DFT results

Crystal, Symmetry, Method, Formation energy [eV/atom]
Cs3Mg3CH3Br8, Ama2, r2SCAN+rVV10, -1.48
LiAlZr6I12, R-3, r2SCAN+rVV10, -0.97
ThRh2As, "Pnma, No. 62", r2SCAN, -1.00
Ca7PtGa16Se16S16, "P2, No. 3", r2SCANh, -1.18
AgAu2Sc2InO6, "C2/m, No. 12", HSEsol, -1.96
Sr17In2Sn17O36, "Pm, No. 6", HSE06+D3, -2.00
Sc12Co2OsSi2Sb, "Immm, No. 71", r2SCAN, -0.54
HgW2Se2S2, "P-3m1, No. 164", r2SCANh, -0.64
MnAg3In2, "P-3m1, No. 164", r2SCAN, 0.01
NaInGeSe4, "Pnma, No. 62", r2SCAN+rVV10, -0.70
Mn2Co3Ge, "P-3m1, No. 164", r2SCAN, -0.23
Co2AlGe2, "P-3m1, No. 164", r2SCAN, -0.17